DFT results

Ra2ZnMoO6 in Fm-3m, cubic
functional: r²SCAN
shear modulus: 49.6 GPa
Young's modulus: 132 GPa
Poisson ratio: 0.33
density: 8.45 g/cm³
hydrostatic bulk modulus: 133 GPa
universal anisotropy index: 3.2